Simulation summary

DFT-PBEsol gives chalcopyrite LiInTe₂ (+2.4% (110) biaxial strain) an ε_s of 10.2. When unstrained LiInTe2 (tetragonal, I-42d) is measured, the static permittivity is 7.9.